At the DFT-HSE06 level, neutral V_Cu in rhombohedral Cs2RbK2CuSb2 (R-3m) (32-atom cell, from the pure elements) (remark: doubtful: it includes the strain energy of another functional's geometry) shows an E_f of 0.94 eV.
At the r2SCAN+D3(BJ) level, a neutral Pt vacancy (site 1 of 5) in Sc3TaPt12 (P4/mmm) (32-atom cell) shows a DOS within ~0.4 eV of E_F of 0.423 states/eV per atom.
At the DFT-r2SCAN level, the (11-20) surface of K2AgAuTe2 (P-6m2) (9.4 Å film) shows a mean nearest-neighbour distance of 2.856 Å, a vertical distance between the film's topmost and bottommost nuclei of 7.672 Å and a shortest interatomic distance of 2.592 Å.
At the DFT-PBEsol level, Ga4AlPSb4 (Imm2) (remark: without LO-TO splitting) shows a top zone-centre optical mode of 363 1/cm.
At the optB86b-vdW level, Cd substituting for Al in AlSBr (C2/m) (1 in 12) shows a M_tot per cell of 1.002 μB and a largest on-site spin moment of 0.346 μB.
At the optPBE-vdW level, neutral Pt_Ni in rhombohedral Sr2PtNiO6 (R-3) (40-atom cell) shows a theoretical energy gap between occupied and unoccupied states of 0.000 eV.
At the DFT-HSE06 level, an orthorhombic MgCd2SSe2(010) slab (Cmc2_1) (3.6 Å film) shows a theoretical bandgap energy of 3.22 eV.
At the MACE-MPA-0 (machine-learned potential) level, rhombohedral Mo2AlC (R3m) (remark: without LO-TO splitting) shows a top zone-centre optical mode of 396 1/cm.
At the HSEsol level, an orthorhombic Sc2MnRh3(100) slab (Cmmm) (6.5 Å film) shows an electron work function of 4.18 eV.
According to r2SCAN+SOC, Al_Sn (site 1 of 3) in orthorhombic Sr2Cu3ZnSn4 (C222) (1 in 12) (remark: doubtful: it includes the strain energy of another functional's geometry) has an energy of substitution of 0.09 eV.
At the PBEsol+DMFT level, Co3Pt2Pd2Ni (P-4m2) shows a largest paramagnetic-state d-shell local moment at long times of 1.776 μB and a maximum equal-time d-shell moment of 1.968 μB.
At the DFT-HSE06 level, a neutral Se-on-S antisite in Y2SSeH2 (P-3m1) (54-atom cell) shows a theoretical largest E_g near the Fermi energy of 2.758 eV and a theoretical energy gap between occupied and unoccupied states of 2.758 eV.
At the DFT-HSE06 level, a nanosheet of TiSn4S5Se5 shows a valence band maximum below the vacuum level of 6.47 eV.
At the DFT-r2SCAN level, trigonal MgCdZn2Te4 (P3m1) shows a cell length a of 4.444 Å and a lattice constant c of 14.73 Å.
At the DFT-r2SCAN level, Pb substituting for In (site 1 of 3) in La2RhIn8 (Cmmm) (1 in 24) shows an energy of substitution of 0.01 eV.
According to DFT-r2SCAN, neutral Cu_i in trigonal HgBr2 (P-3m1) (27-atom cell) (remark: doubtful: the moment doesn't fit the electron count, so bands are partly filled on this k-mesh) has a M_tot per cell of 0.750 μB and a largest on-site spin moment of 0.227 μB.